DFT results

[r2SCAN+D4] Sr2Ag2PAs [P-6m2, No. 187], pressure: 4 GPa: average volume per atom = 22 Å^3/atom